Computed values

LAK on r2SCAN geometries gives an O atom (bonded to 1 Ga and 2 Zn at 1.80 to 1.94 Å) (the higher in coupling of 2 such) in non-crystalline Ga-Zn oxide of metal composition Ga:Zn = 1:2 (defect-free, quenched sample 2) (remark: such values missed their lab check; a learned potential made the glass) a ¹⁷O QCC (C_Q) of 4.91 MHz. LAK on r2SCAN geometries predicts that an O atom (neighbours Ga at 1.87 Å (which has 4 O), Ga at 1.91 Å (4 O), Zn at 2.03 Å (4 O), Zn at 2.24 Å (4 O); 2.66 Å from the defect) at an O vacancy holding one H (charge +1; as H on metal; the missing O was bonded to 2 Ga and 2 Zn; nearest metals Ga at 1.8 Å, Zn at 2.1 Å, Ga at 2.4 Å, Zn at 2.6 Å and Ga at 3.4 Å) in amorphous Ga-Zn oxide (Ga:Zn = 2:1) (remark: such values missed their lab check; a learned potential made the glass) has a ¹⁷O QCC (C_Q) of -2.81 MHz and an asymmetry parameter of the nuclear quadrupole interaction of 0.78.